Calculated properties

| Crystal | Space group | System | Theory | Remark | Result |
|---|---|---|---|---|---|
| IrNi2CuAl2 | P-4m2 | on the lattice of IrPt2CuAl2 | PBEsol | doubtful | density of states within about 0.2 eV of the Fermi energy 0.773 states/eV per atom |
| B2 Cr1 Fe4 Si1 | I4/mcm | under 2.5 GPa | r²SCAN | - | density of states within about 0.4 eV of the Fermi energy 0.612 states/eV per atom; spin polarization P close to the Fermi level -7.91 %; highest spin magnetic moment among all atomic sites 1.985 μB |